## amorphous oxide with a metal composition of In:Ga:Zn = 1:1:2, In atom (bonded to 5 O; 2.87 Å from the defect) at an O vacancy holding two H (charge +2; as one H on metal and a hydroxyl; the missing O was bonded to 3 In and 1 Zn; nearest metals Zn at 1.9 Å, In at 2.0 Å, In at 2.3 Å, In at 2.9 Å and Zn at 3.7 Å)
HSE06 on r2SCAN geometries results
remark: such values missed their lab check, which had only other elements; a learned potential made the glass
¹¹⁵In quadrupolar coupling constant C_Q: 295 MHz

## amorphous oxide with a metal composition of In:Ga:Zn = 1:3:2, In atom (bonded to 5 O; to 6 O without the defect; 2.38 Å from the defect) at an O vacancy (charge +2; the missing O was bonded to 2 In and 1 Ga; nearest metals Ga at 2.0 Å, Ga at 2.4 Å, In at 2.4 Å, In at 3.0 Å and Ga at 3.0 Å)
LAK on r2SCAN geometries results
remark: such values missed their lab check, which had only other elements; a learned potential made the glass; includes a lasting rearrangement of the glass
¹¹⁵In quadrupolar coupling constant C_Q: -129 MHz